First-principles data

crystal & symmetry & method & polycrystalline longitudinal sound velocity [km/s] & transverse elastic wave velocity in the polycrystal [km/s] & Debye temperature derived from elastic moduli [K] \\
\hline
CoPt2Cu & P4/mmm & DFT (PBEsol) & 4.820 & 2.525 & 356.5 \\
ordered Mg$_{0.5}$Cd$_{0.5}$Te$_{0.75}$S$_{0.25}$ & Cm, no. 8 & SOGGA & 3.608 & 1.680 & 180.0 \\